When a (010)-oriented MoCr surface (Cmmm, no. 65) (film 12.8 angstroms in thickness) is calculated with optB86b-vdW, the mean density of states in a window of roughly ±0.2 eV centred on E_F is 0.842 states/eV per atom. When a (0001)-oriented Pt2In3 surface (P-3m1, no. 164) (film 16.6 angstroms in thickness) is calculated with DFT (LDA), the mean density of states in a window of roughly ±0.2 eV centred on E_F is 0.268 states/eV per atom. We ran DFT-r2SCAN on a (100)-oriented Y2Pd2Ga surface (P4/mbm, no. 127) (film 11.2 angstroms in thickness) and found that its mean density of states in a window of roughly ±0.2 eV centred on E_F is 0.581 states/eV per atom. When a (101)-oriented Cu4As surface (I4/m, no. 87) (film 9.3 angstroms in thickness) is calculated with PBEsol+D3(BJ), the mean density of states in a window of roughly ±0.2 eV centred on E_F is 0.256 states/eV per atom.